First-principles data

- ScAgGa (space group P63/mmc), (11-20) surface, 8.9 Å film: HSE06 calculated electronic band gap 0.00 eV
- FrCdP (space group P4/nmm), (1 0 1) surface, 8.0 Å thick: r²SCAN+rVV10 calculated electronic band gap 0.48 eV
- MgYHgTl (space group F$\bar{4}$3m), (1 1 0) surface, 10.2 Å thick: HISS+SOC calculated electronic band gap 0.00 eV
- La$_{5}$YAg$_{4}$ (space group P4/mmm), (1 1 0) surface, 7.9 Å thick: HSE06 calculated electronic band gap 0.00 eV
- BaCaZn (space group P4/nmm), (1 1 0) surface, 5.4 Å thick: HSE06 calculated electronic band gap 0.00 eV
- WSTe (space group R3m), two-dimensional (2D) nanosheet, layer number N = 1: HISS calculated electronic band gap 1.97 eV
- Rb$_{2}$TiCl$_{4}$Br$_{2}$ (space group I4/mmm), (1 0 0) surface, 14.3 Å thick: LDA calculated electronic band gap 1.78 eV
- Mn$_{2}$CoS$_{3}$O$_{3}$ (space group Cm): r2SCAN calculated electronic band gap 0.00 eV